DFT results

Compound, Symmetry, System, Method, Strain perpendicular to the (001) plane [%]
C₂OsU₂, #139, (001) plane strained biaxially by +3.6%, PBEsol, -1.793
LuP₅Y₄, #87, (001) plane strained biaxially by +1%, r2SCAN, -0.292
NbW₈, #139, (001) plane strained biaxially by -3%, r2SCAN, 2.465
Nb₂Se, #129, (001) plane strained biaxially by -2%, r2SCAN+D3(BJ), 1.670
Al₃Ba₂In₅, #115, (001) plane strained biaxially by +1.5%, r2SCAN, -1.050
AuCs₂H₅, #107, (001) plane strained biaxially by -1%, HSE06, 0.899
FePt₄Zn, #123, (001) plane strained biaxially by -1.5%, PBEsol, 1.806
CdSnZn2Te4, I-4, -0.75% biaxial strain in the (001) plane, HSE06, 1.128